Calculated properties

WSi<sub>5</sub>C<sub>6</sub> (No. 3), B<sub>C</sub> (next to 3 Si and 1 W), 1 out of 12 / GGA-PBEsol / electronic density of states near the Fermi level (within about 0.4 eV): 0.351 states/eV per atom
HfNbTi3C5 (I4mm), Zr substituting for Hf, 1 in 5 / MVS / electronic density of states near the Fermi level (within about 0.4 eV): 0.200 states/eV per atom
Hf2CS (R3m), N substituting for S, 11.1% N / r2SCAN+D3(BJ)-ATM / electronic density of states near the Fermi level (within about 0.4 eV): 0.141 states/eV per atom
HfZr<sub>2</sub>PdNiCuAl<sub>3</sub> (No. 6) / HISS+SOC / electronic density of states near the Fermi level (within about 0.4 eV): 0.416 states/eV per atom
Hf<sub>4</sub>Co<sub>7</sub>Ge<sub>6</sub> (No. 229) / DFT-LDA / electronic density of states near the Fermi level (within about 0.4 eV): 0.519 states/eV per atom
YPd<sub>3</sub>Au<sub>4</sub> (No. 12), Y<sub>Pd</sub><sup>0</sup> (next to 8 Au and 4 Pd), calculated in a cell of 32 atoms / HISS / electronic density of states near the Fermi level (within about 0.4 eV): 0.298 states/eV per atom
Ba<sub>2</sub>Au<sub>3</sub>Cu (No. 69) / GGA-PBEsol / electronic density of states near the Fermi level (within about 0.4 eV): 0.403 states/eV per atom
TaMoS2Te2, Nb substituting for Ta in a sheet, 1 in 6 / rev-vdW-DF2 / electronic density of states near the Fermi level (within about 0.4 eV): 0.627 states/eV per atom
B2 ruthenium aluminide, Be<sub>Al</sub>, dopant: Be, 12.5% / r2SCAN meta-GGA (remark: doubtful) / electronic density of states near the Fermi level (within about 0.4 eV): 0.792 states/eV per atom
Hf2ZrPdNiCuAl3 (Pm) / HISS+SOC / electronic density of states near the Fermi level (within about 0.4 eV): 0.402 states/eV per atom
MnZnFe<sub>4</sub>O<sub>8</sub> (No. 216) / r2SCAN+rVV10 (remark: doubtful: the average over energy may be far from the value at the Fermi level itself, and can even change the other way) / electronic density of states near the Fermi level (within about 0.4 eV): 0.308 states/eV per atom
Zr<sub>2</sub>IrCo<sub>3</sub> (No. 166), Cu<sub>Ir</sub>, 1 out of 4 / DFT-LDA / electronic density of states near the Fermi level (within about 0.4 eV): 1.326 states/eV per atom / spin polarisation of the electronic states near the Fermi level: -21.41 % / net μ<sub>spin</sub> per cell: 6.606 Bohr magnetons / maximum local spin moment: 0.648 Bohr magnetons
Sc3BiC (R-3m) / r2SCAN+SOC / electronic density of states near the Fermi level (within about 0.4 eV): 0.650 states/eV per atom
La<sub>7</sub>Ir<sub>2</sub>Te<sub>2</sub> (No. 44), V<sub>La</sub><sup>0</sup> (site 1 of 4), calculated in a cell of 33 atoms / r2SCAN meta-GGA / electronic density of states near the Fermi level (within about 0.4 eV): 0.962 states/eV per atom
PtAu<sub>2</sub>Sn<sub>3</sub> (No. 167), In<sub>Sn</sub>, 1 out of 12 / HSE06 hybrid DFT / electronic density of states near the Fermi level (within about 0.4 eV): 0.300 states/eV per atom
Ag<sub>2</sub>MnSbSe<sub>4</sub> (No. 31) / DFT-LDA / electronic density of states near the Fermi level (within about 0.4 eV): 0.320 states/eV per atom / spin polarisation of the electronic states near the Fermi level: 39.90 % / maximum local spin moment: 4.344 Bohr magnetons